compound & space group & case & theory & remark & result \\
\hline
cubic BN (F-43m) with a 6.25% Si fraction on the N sublattice (5.3×10²¹ cm⁻³) & - & periodic impurity array (q = 0), undoped r2SCAN latt. params., site sym. -43m, w/o SOC & HSE06 on r²SCAN geometries & not checked against measurements; another form is close in energy, and other methods may prefer it; its carriers are neither clearly free nor bound; the valence band edge is ill-defined & computed mean position of the minority-spin Si p level in the band gap with respect to the valence band top 1.95 eV; computed E − EV at the bottom of the minority-spin Si p gap level 1.75 eV; computed top of the minority-spin Si p level in the gap above the valence band edge 2.21 eV; occupation of the minority-spin Si p level in the band gap 83 %; share on Si of the minority-spin Si p level in the gap 28 % \\
monoclinic zirconium oxide & #14 & silicon replacing zirconium neighboring tantalum replacing zirconium, global-minimum configuration found for each charge state & HSE06 & not checked against measurements & formation energy relative to the unstrained crystal at -1.5% hydrostatic volume strain, charge +1, Fermi energy at the valence band edge -102 meV; formation energy relative to the unstrained crystal at +1.5% hydrostatic volume strain, charge +1, Fermi energy at the valence band edge 86 meV; formation enthalpy change of the defect in charge state +1 with -2% equibiaxial strain in the (001) plane, Fermi energy at the valence-band edge -452 meV; formation enthalpy change of the defect in charge state +1 with +2% equibiaxial strain in the (001) plane, Fermi energy at the valence-band edge 167 meV; strain-induced shift in formation energy for charge state q = +1 with EF at the valence band maximum, uniaxial stress along [100], ε = -1% -27 meV; strain-induced shift in formation energy for charge state q = +1 with EF at the valence band maximum, uniaxial stress along [100], ε = +1% 21 meV \\